* anatase TiO2 [I41/amd], Mn on Ti's site: DD-RSH-CAM minimum Mn–O interatomic distance in charge state 0 1.89 angstrom, off-center displacement of Mn (charge state 0) 0.00 angstrom, minimum Mn–O interatomic distance in charge state -1 1.90 angstrom, off-center displacement of Mn (charge state -1) 0.00 angstrom
* tetragonal zirconia, Mn interstitial: DD-RSH-CAM (remark: this charge state isn't settled) minimum Mn–O interatomic distance in charge state +7 1.80 angstrom, minimum Mn–O interatomic distance in charge state +6 1.81 angstrom, minimum Mn–O interatomic distance in charge state +4 1.83 angstrom, minimum Mn–O interatomic distance in charge state +3 1.84 angstrom, minimum Mn–O interatomic distance in charge state +2 2.08 angstrom, minimum Mn–O interatomic distance in charge state +1 2.14 angstrom